{"compound": "(001) orthorhombic LaSi3N5 surface", "space_group": "P212121", "system": "top layer N, then LaSiN", "method": "DFT-r2SCAN", "offset of occupied surface levels above the VB edge [eV]": 0.49, "depth of empty surface states below the conduction band minimum [eV]": 0.36, "isotropic surface stress f (tensile positive) [N/m]": 0.5}
{"compound": "(011) orthorhombic CsSmSiS4 surface", "space_group": "P212121", "system": "top layer half a plane of S, then half a plane of Sm, S, Si, half a plane of S and S", "method": "r2SCAN+rVV10", "remark": "4f levels left out", "offset of occupied surface levels above the VB edge [eV]": 0.28, "isotropic surface stress f (tensile positive) [N/m]": 0.1}
{"compound": "(111) cubic Mg6Bi2PN surface", "space_group": "Fm-3m", "system": "top layer half a plane of P, then Bi", "method": "DFT-r2SCAN", "offset of occupied surface levels above the VB edge [eV]": 0.18, "depth of empty surface states below the conduction band minimum [eV]": 0.58, "isotropic surface stress f (tensile positive) [N/m]": 1.5}
{"compound": "(31-40) hexagonal Ba3InCl3F6 surface", "space_group": "P63/m", "system": "top layer 2 Cl, then BaCl (out of BaClF6), 2 F (out of BaClF6), Ba, Ba, In, 2 Cl, BaClF4 (out of BaClF6), 6 F (out of BaClF6) and Ba", "method": "DFT-r2SCAN", "offset of occupied surface levels above the VB edge [eV]": 0.11, "isotropic surface stress f (tensile positive) [N/m]": 0.5}
{"compound": "Y3Cu3Sb4", "space_group": "I-43d", "system": "(100) surface, ending in half a plane of Y2Cu2 over 2 Sb", "method": "DFT-r2SCAN", "offset of occupied surface levels above the VB edge [eV]": 0.15, "isotropic surface stress f (tensile positive) [N/m]": 0.0}
{"compound": "(210) cubic Mg3NF3 surface", "space_group": "Pm-3m", "system": "top layer half a plane of MgF2, then Mg2NF", "method": "DFT-r2SCAN", "offset of occupied surface levels above the VB edge [eV]": 1.24, "depth of empty surface states below the conduction band minimum [eV]": 0.92, "isotropic surface stress f (tensile positive) [N/m]": 0.3}
{"compound": "(11-20) rhombohedral ZnHf(SO4)3 surface", "space_group": "R3c", "system": "top layer 4 O, then S and S", "method": "DFT-r2SCAN", "offset of occupied surface levels above the VB edge [eV]": 1.86, "isotropic surface stress f (tensile positive) [N/m]": 0.7}
{"compound": "Sr3YCoO6", "space_group": "R-3c", "system": "(01-12) surface, ending in half a plane of Co over O", "method": "r2SCAN+U", "offset of occupied surface levels above the VB edge [eV]": 0.17, "depth of empty surface states below the conduction band minimum [eV]": 1.65, "isotropic surface stress f (tensile positive) [N/m]": -1.1}
{"compound": "C", "space_group": "Fd-3m", "system": "(100) surface, ending in C over C", "method": "DFT-r2SCAN", "offset of occupied surface levels above the VB edge [eV]": 0.18, "depth of empty surface states below the conduction band minimum [eV]": 2.67, "isotropic surface stress f (tensile positive) [N/m]": -0.8}
{"compound": "(110) monoclinic BaSnGeO5 surface", "space_group": "C2/c", "system": "top layer O, then Ba", "method": "DFT-r2SCAN", "offset of occupied surface levels above the VB edge [eV]": 1.28, "isotropic surface stress f (tensile positive) [N/m]": 2.5}
{"compound": "(10-11) trigonal Mg4Nb2O9 surface", "space_group": "P-3c1", "system": "top layer O (out of 3 O), then Mg (out of Mg2Nb), O (out of 3 O), 2 O (out of 3 O), MgNb (out of Mg2Nb), 2 O (out of 3 O) and Mg2Nb", "method": "DFT-r2SCAN", "offset of occupied surface levels above the VB edge [eV]": 0.68, "isotropic surface stress f (tensile positive) [N/m]": -0.4}
{"compound": "(101) tetragonal MgNiO2 surface", "space_group": "I41/amd", "system": "top layer MgO, then NiO", "method": "r2SCAN+U", "offset of occupied surface levels above the VB edge [eV]": 0.33, "depth of empty surface states below the conduction band minimum [eV]": 0.77, "isotropic surface stress f (tensile positive) [N/m]": 1.9}
{"compound": "(111) monoclinic Ba2LaTaO6 surface", "space_group": "C2/m", "system": "top layer O, then O and O", "method": "DFT-r2SCAN", "offset of occupied surface levels above the VB edge [eV]": 0.17, "isotropic surface stress f (tensile positive) [N/m]": 0.2}
{"compound": "(10-2) monoclinic CsLa(SO4)2 surface", "space_group": "P21/c", "system": "top layer 2 O, then O", "method": "DFT-r2SCAN", "offset of occupied surface levels above the VB edge [eV]": 0.32, "isotropic surface stress f (tensile positive) [N/m]": 0.6}
{"compound": "(011) orthorhombic Y2Mo3O12 surface", "space_group": "Pbcn", "system": "top layer O (out of 3 O), then O, MoO, O, O, O, 2 O (out of 3 O) and O", "method": "DFT-r2SCAN", "offset of occupied surface levels above the VB edge [eV]": 0.86, "isotropic surface stress f (tensile positive) [N/m]": 0.8}
{"compound": "(-121) triclinic Li4TeO5 surface", "space_group": "P-1", "system": "top layer 0.5 O (out of Li4TeO5), then Li4TeO4.5 (out of Li4TeO5) and Li4TeO5", "method": "DFT-r2SCAN", "offset of occupied surface levels above the VB edge [eV]": 1.15, "depth of empty surface states below the conduction band minimum [eV]": 0.24, "isotropic surface stress f (tensile positive) [N/m]": 1.1}
{"compound": "(001) orthorhombic PdP2O6 surface", "space_group": "Pmna", "system": "top layer half a plane of O, then 2 O and PdP2", "method": "DFT-r2SCAN", "offset of occupied surface levels above the VB edge [eV]": 0.73, "depth of empty surface states below the conduction band minimum [eV]": 0.19, "isotropic surface stress f (tensile positive) [N/m]": 0.2}
{"compound": "(100) orthorhombic Mg2OSe surface", "space_group": "Pmmn", "system": "top layer Mg2OSe, then Mg2OSe", "method": "DFT-r2SCAN", "offset of occupied surface levels above the VB edge [eV]": 0.23, "depth of empty surface states below the conduction band minimum [eV]": 0.82, "isotropic surface stress f (tensile positive) [N/m]": 0.9}
{"compound": "Rb4Fe2O5", "space_group": "C2/c", "system": "(10-1) surface, ending in Rb over half a plane of O and Rb2Fe2O3", "method": "r2SCAN+U", "offset of occupied surface levels above the VB edge [eV]": 0.48, "depth of empty surface states below the conduction band minimum [eV]": 0.37, "isotropic surface stress f (tensile positive) [N/m]": 0.3}
{"compound": "Be2(BO3)F", "space_group": "R-3c", "system": "(10-110) surface, ending in half a plane of F over O", "method": "DFT-r2SCAN", "offset of occupied surface levels above the VB edge [eV]": 1.87, "depth of empty surface states below the conduction band minimum [eV]": 0.18, "isotropic surface stress f (tensile positive) [N/m]": -0.4}
{"compound": "YCuOSe", "space_group": "P4/nmm", "system": "(101) surface, ending in Y over CuO", "method": "DFT-r2SCAN", "offset of occupied surface levels above the VB edge [eV]": 0.24, "depth of empty surface states below the conduction band minimum [eV]": 0.18, "isotropic surface stress f (tensile positive) [N/m]": 0.2}
{"compound": "SrCoF5", "space_group": "C2/c", "system": "(100) surface, ending in F over F and SrCoF", "method": "r2SCAN+U", "offset of occupied surface levels above the VB edge [eV]": 0.47, "isotropic surface stress f (tensile positive) [N/m]": 0.4}
{"compound": "(101) orthorhombic Cs2Bi2MnS5 surface", "space_group": "Pnma", "system": "top layer S, then Mn", "method": "r2SCAN+rVV10", "offset of occupied surface levels above the VB edge [eV]": 0.26, "isotropic surface stress f (tensile positive) [N/m]": 0.3}
{"compound": "CdCN2", "space_group": "R-3m", "system": "(10-14) surface, ending in N over CdC", "method": "DFT-r2SCAN", "offset of occupied surface levels above the VB edge [eV]": 0.14, "depth of empty surface states below the conduction band minimum [eV]": 0.30, "isotropic surface stress f (tensile positive) [N/m]": 0.0}
{"compound": "(111) monoclinic CaGa4O7 surface", "space_group": "C2/c", "system": "top layer Ca, then Ga", "method": "DFT-r2SCAN", "offset of occupied surface levels above the VB edge [eV]": 0.71, "isotropic surface stress f (tensile positive) [N/m]": 0.5}
{"compound": "(130) orthorhombic MgFe2O4 surface", "space_group": "Cmcm", "system": "top layer O, then Mg", "method": "r2SCAN+U", "offset of occupied surface levels above the VB edge [eV]": 0.11, "isotropic surface stress f (tensile positive) [N/m]": 3.4}
{"compound": "BaLa2PdO5", "space_group": "P4/mbm", "system": "(100) surface, ending in La over 2 O", "method": "DFT-r2SCAN", "offset of occupied surface levels above the VB edge [eV]": 0.21, "depth of empty surface states below the conduction band minimum [eV]": 0.18, "isotropic surface stress f (tensile positive) [N/m]": 0.3}
{"compound": "(10-10) trigonal BaAg2MnV2O8 surface", "space_group": "P-3", "system": "top layer O (out of AgVO2), then AgVO (out of AgVO2) and O", "method": "r2SCAN+U", "offset of occupied surface levels above the VB edge [eV]": 0.44, "isotropic surface stress f (tensile positive) [N/m]": 1.7}
{"compound": "(112) scheelite-type LaAsO4 surface", "system": "top layer O, then O, O and O", "method": "DFT-r2SCAN", "offset of occupied surface levels above the VB edge [eV]": 0.43, "isotropic surface stress f (tensile positive) [N/m]": 2.1}
{"compound": "(102) tetragonal LaAgOS surface", "space_group": "P4/nmm", "system": "top layer AgO, then S", "method": "DFT-r2SCAN", "offset of occupied surface levels above the VB edge [eV]": 0.44, "isotropic surface stress f (tensile positive) [N/m]": 1.0}
{"compound": "(110) spinel ZnFe2O4 surface", "space_group": "Fd-3m", "system": "top layer half a plane of O, then half a plane of Fe, half a plane of O and ZnFeO2", "method": "r2SCAN+U", "offset of occupied surface levels above the VB edge [eV]": 0.45, "isotropic surface stress f (tensile positive) [N/m]": -0.6}
{"compound": "(211) tetragonal MnF4 surface", "space_group": "I41/a", "system": "top layer F, then F and 3 F", "method": "r2SCAN+U", "offset of occupied surface levels above the VB edge [eV]": 0.46, "depth of empty surface states below the conduction band minimum [eV]": 0.50, "isotropic surface stress f (tensile positive) [N/m]": -0.4}